With r²SCAN+rVV10 with HSE06 band edges, we obtain for Pm-3m Pd3Sn(100) on Fm-3m SrO(100) (remark: this method failed a lab check: a barrier's change between two metals on one substrate) an electron barrier height of 2.55 eV and a hole barrier height of 2.22 eV.
Calculations on P3121 BeF2(10-11) on C2/m ZnV2O6(10-1) with r²SCAN+rVV10 yield a work of separation per unit area of 0.650 J m-2, a d_min (film–substrate) of 1.59 Å and an interfacial dipole of -0.389 eV.